Task: estimate the WC result for Ga4Te5S in Cm.
Answer: hole effective mass (harmonic mean over directions) 0.281 m₀

Task: estimate the AM05 result for ordered AlP0.25As0.25Sb0.5 in P3m1.
Answer: hole effective mass (harmonic mean over directions) 0.262 m₀